r²SCAN+rVV10 predicts that a Cl atom (bonded to Ga) of intact adsorbed GaCl3 on hydroxylated m-HfO2(-111) slab with 2.3 singly coordinated and 2.3 bridge-bonded OH groups per nm² of surface (θ = 0.76 nm⁻²) has a chlorine–gallium bond length of 2.14 Å and a height above the topmost non-hydrogen atom of the adsorbate-free surface of 3.2 Å.